DFT results

r2SCAN run on orthorhombic Al2GaSbAs2 (space group Imm2) finished: conduction-band effective mass = 0.36 m₀
r2SCAN run on CdB2GeO6 (space group R-3) finished: conduction-band effective mass = 0.48 m₀